DFT results

MnFePdSi, thin (110)-oriented layer, roughly 8 Å in thickness, outermost Fe sites occupied by Cu / RPBE / electronic density of states near the Fermi level (within about 0.2 eV) 0.477 states/eV per atom / spin polarization near E_F -1.77 % / largest local magnetic moment (spin contribution) 3.891 μ_B
cadmium(II) chloride (R-3m, #166), isolated sheet, 2 monolayers / r2SCAN / E_vac − E_VBM 8.35 eV